| Crystal | Space group | Case | Functional | Remark | Result |
|---|---|---|---|---|---|
| trigonal Fe2Te | P-3m1, #164 | freestanding sheet, 2 layers | rVV10 | doubtful | magnetocrystalline anisotropy (positive for an easy axis) 0.179 meV/atom; magnetocrystalline anisotropy per area of the film (positive for an easy axis) 2.461 mJ/m² |
| rock-salt YP | Fm-3m | neutral Y interstitial, 32-atom cell, Y-rich | r2SCAN | - | defect formation energy 4.09 eV |
| RaO | P63/mmc | (11-20) surface, 7.8 Å film | HSE06 | - | electron affinity 0.75 eV |
| orthorhombic AuIn3 | Pmmn, #59 | (100) face, 10.4 Å film | TM | - | work function 3.96 eV |
| MgZr2Ti | P4/mmm | (110) surface, 8.5 Å film | HSE06 | - | density of states within about 0.2 eV of the Fermi level 0.820 states/eV per atom |
| YbFe4Ge2 | P42/mnm | (100) surface, 7.1 Å film | r2SCAN | doubtful | work function 4.52 eV |
| tetragonal Ba4Bi4Ca3Sr | I-42m, #121 | - | r2SCAN | - | bulk modulus 25 GPa |
| monoclinic Ag6InNi3Sb | Cm, #8 | - | AM05 | - | density of states within about 0.4 eV of the Fermi level 0.517 states/eV per atom |
| rhombohedral Ga4InPSb4 | R3m, #160 | (11-20) face, 4.3 Å film | r2SCAN | - | electron affinity 3.77 eV |
| tetragonal Pt6VZr | P4/mmm, #123 | - | PBEsol+DMFT | - | largest lasting moment of a d shell in the paramagnet 1.558 μB; largest instantaneous moment of a d shell 2.289 μB |
| orthorhombic Ge6TaTi2 | C222, #21 | (001) face, 20.2 Å film | PBEsol | - | density of states within about 0.2 eV of the Fermi level 0.543 states/eV per atom |
| orthorhombic GeSi10Sn | Pmm2, #25 | - | HISS | - | computed widest gap near the Fermi level 1.037 eV; computed gap between filled and empty levels 1.037 eV |
| Cd8TeSe4S3 | Cm | - | HSE06 | - | computed band gap 1.54 eV |
| monoclinic Cd2HgMg2S5 | Cm, #8 | (010) face, 8.2 Å film | rSCAN | doubtful: it includes the strain energy of another functional's geometry | surface energy 0.49 J/m2 |
| rhombohedral BaCoO8Se2 | R-3, #148 | - | r2SCAN+rVV10 | - | largest spin moment on one atom 2.666 μB |
| CuPtSb | Cmce | - | r2SCAN | - | energy of formation -0.24 eV/atom |